Calculated properties

Crystal  Symmetry  System  Functional  Electron effective mass [m_e]
In$_{2}$Ga$_{2}$P$_{3}$As  Pm, #6  (001) biaxial strain, ε$_{∥}$ = +1.5%, ε$_{⊥}$ = 0  r2SCAN  0.07
MgInF$_{5}$ (magnesium indium fluoride)  C2/c, #15  -  r2SCAN  0.57